DFT-PBEsol predicts that Ca4SeO3 (Pm-3m) (remark: doubtful: the cell and its end members may not have kept one structure) has a ΔE_mix vs. Fm3̄m CaO and Fm3̄m CaSe of 382.9 meV atom⁻¹.
WC gives Ca4Se3O (Pm-3m) (remark: doubtful: it includes the strain energy of another functional's geometry) a ΔE_mix vs. Fm3̄m CaO and Fm3̄m CaSe of 261.7 meV atom⁻¹.